r2SCAN (on a learned potential's structures, which DFT didn't relax again where its forces were small, with any size correction from that potential's own relaxations) gives MgCo$_{2}$O$_{4}$ (Fd$\bar{3}$m) (ion: Mg, by: vacancy, directions: 3) a 3D percolation barrier for vacancy-mediated Mg migration of 0.53 eV.

r2SCAN (on a learned potential's structures, which DFT didn't relax again where its forces were small, with any size correction from that potential's own relaxations) gives chalcopyrite MgSiAs$_{2}$ (ion: Mg, by: vacancy, directions: 3) a 3D percolation barrier for vacancy-mediated Mg migration of 0.53 eV.